When a Ge4Mo7NbSi12(001) slab in No. 123 is calculated with r²SCAN, the surface energy σ is 1.42 J/m^2.
We ran r²SCAN on the (101) surface of Tl4MoO5 in I-4 and found that its surface energy σ is 0.22 J/m^2.
When the (103) surface of TiNiAl in Imma is calculated with r²SCAN, the surface energy σ is 2.16 J/m^2.
We ran r²SCAN on a BaLi2MgTe3(111) slab in No. 12 and found that its surface energy σ is 0.36 J/m^2.